Simulation summary

Formula & Symmetry & Case & Theory & Remark & Result \\
\hline
Ba3MgO4 & P63/mmc & - & rigid-ion Morse (force field) & doubtful: the cell and its end members may not have kept one structure & formation energy referenced to the P63/mmc phases of BaO and MgO 309.2 meV/atom \\
BaSr2As2 & P-3m1 & - & GLLB-SC & - & electron effective mass 0.73 m_0 \\
K$_2$NaH$_2$F & Cm, No. 8 & (001)-plane biaxial strain: +1.2% & r2SCAN meta-GGA & - & calculated minimum direct band gap 3.912 eV \\
NbOsSb & F$\bar{4}$3m, No. 216 & - & mTASK & - & directionally averaged hole effective mass (harmonic mean) 0.492 m_0 \\
Be$_2$Cd$_3$STe$_4$ & Imm2, No. 44 & - & DFT (PBEsol) & - & directionally averaged hole effective mass (harmonic mean) 0.436 m_0; G$_{Hill}$ 22.09 GPa; Hill-averaged Young's modulus 57.78 GPa; highest Γ-point phonon frequency of the simulation cell 526.0 1/cm; formation energy referenced to the Imm2 phases of Be$_5$STe$_4$ and Cd$_5$STe$_4$ 17.46 meV/atom; VRH Poisson's ratio 0.308 \\
Au$_2$Pt & Immm, No. 71 & at the lattice parameters of Rh$_2$Pt & MACE-MPA-0 (machine-learned potential) & without LO-TO splitting & top zone-centre optical mode 191 1/cm \\
MgY$_3$C & Pm$\bar{3}$m, No. 221 & - & HSE06 hybrid DFT & doubtful: it includes the strain energy of another functional's geometry & enthalpy of formation -0.31 eV atom⁻¹ \\
Mg$_2$PH & R$\bar{3}$m, No. 166 & - & PET-OMat-S (machine-learned potential) & doubtful: it relaxed to a cell whose proportions differ from the given one's by over 8% & average volume per atom 15.3 Å3/atom \\
NiAu$_3$ & I4/mmm, No. 139 & - & revTPSS & - & enthalpy of formation 0.08 eV atom⁻¹ \\
Mg$_5$SSe$_3$Te & R3m, No. 160 & - & DFT (PBEsol) & - & enthalpy of formation -1.15 eV atom⁻¹ \\
TaNb$_3$ & P4/nmm, No. 129 & - & HSE06 hybrid DFT & - & average volume per atom 17.9 Å3/atom \\
RaSrSeTe & R3m, No. 160 & at the lattice parameters of BaSrSeTe & HISS & - & calculated band gap E$_g$ 2.73 eV \\
Rh$_3$Ge$_2$ & P$\bar{3}$m1, No. 164 & - & HSE06 hybrid DFT & - & average volume per atom 14.8 Å3/atom \\
In7P2As2Sb3 & R3m & - & DFT (PBEsol) & - & lowest zone-centre optic mode frequency (negative when imaginary) 21.57 1/cm \\
NiCuIn$_4$ & P4/mmm, No. 123 & - & PET-OMat-S (machine-learned potential) & - & lowest zone-centre optic mode frequency (negative when imaginary) 67.24 1/cm \\
MgZrIrTl & F$\bar{4}$3m, No. 216 & - & DFT (PBEsol) & - & directionally averaged hole effective mass (harmonic mean) 0.492 m_0; G$_{Hill}$ 35.05 GPa; Hill-averaged Young's modulus 96.96 GPa; elastic modulus C$_{11}$ 150.1 GPa; elastic modulus C$_{12}$ 132.5 GPa \\
GaAl$_2$P$_2$Sb & I$\bar{4}$m2, No. 119 & - & rSCAN & - & enthalpy of formation -0.45 eV atom⁻¹ \\
Ag$_2$GeTe$_2$S & Cmc2$_1$, No. 36 & at a pressure of 2 GPa & r2SCAN meta-GGA & - & maximum distance from Ge to its first-shell neighbors 2.527 Å; (V − V$_0$)/V$_0$ -3.935 % \\
MgCd2Te3 & Cmc21 & - & r2SCAN meta-GGA & - & total (electronic + ionic) dielectric constant 9.2 \\
ZnInAlTe$_4$ & I$\bar{4}$, No. 82 & - & DFT (PBEsol) & doubtful & mean clamped-ion dielectric constant 9.629; directionally averaged long-wavelength refractive index 3.103 \\
Hg$_3$In$_3$As$_2$PSe$_3$ & Cm, No. 8 & +4.5% equibiaxial strain in (010), other strain components zero & DFT (PBEsol) & - & calculated band gap E$_g$ 0.00 eV \\
CaHfIr & P4/nmm, No. 129 & - & SOGGA11 & - & enthalpy of formation -0.75 eV atom⁻¹ \\
MgZnSi & F$\bar{4}$3m, No. 216 & at the lattice parameters of MgZnGa & LDA (VWN) & - & calculated band gap E$_g$ 0.00 eV \\
Cd4SiGeO8 & F-43m & - & DFT (PBEsol) & - & lowest zone-centre optic mode frequency (negative when imaginary) 54.72 1/cm; optical birefringence (extraordinary minus ordinary) 0.000 \\
Co2Ni3Ag & P4/mmm & -0.75% biaxial strain in the (001) plane & r2SCAN meta-GGA & - & average volume per atom 11.7 Å3/atom \\
Li$_2$BaBiP & I4mm, No. 107 & - & DFT-LDA & - & average volume per atom 22.9 Å3/atom \\
K$_2$Cd$_2$OSe$_2$ & C2/m, No. 12 & - & DFT (PBEsol) & without LO-TO splitting & top zone-centre optical mode 566 1/cm \\
Al$_5$N$_2$P$_3$ & R3m, No. 160 & - & r2SCAN meta-GGA & - & directionally averaged hole effective mass (harmonic mean) 0.438 m_0 \\
SrPtAs & P6$_3$/mmc, No. 194 & - & DFT (PBEsol) & - & near-Fermi-level density of states (DOS, window half-width ≈ 0.2 eV) 0.651 states/eV per atom; directionally averaged bare plasma frequency 4.710 eV; Drude ħω_p (ab-plane component) 5.661 eV; ω$_p$ ∥ c 1.567 eV; ⟨ρλ⟩ (orientational average) 14.66 10⁻¹⁶ Ω m²; (ρλ)_ab 10.48 10⁻¹⁶ Ω m² \\
FeNiPt8 & P2/m & - & optB86b-vdW & - & near-Fermi-level density of states (DOS, window half-width ≈ 0.4 eV) 1.217 states/eV per atom; spin polarisation of the electronic states near the Fermi level -10.54 %; largest on-site spin moment 3.003 μ_B \\
HfRh4Zn2Ga & P4/mmm & - & PET-MAD-S 1.6 (machine-learned potential) & - & average volume per atom 14.3 Å3/atom \\
SrMg$_3$SnN$_4$ & Cm, No. 8 & (001)-plane biaxial strain: +0.75% & r2SCAN+rVV10 & - & average volume per atom 14.1 Å3/atom \\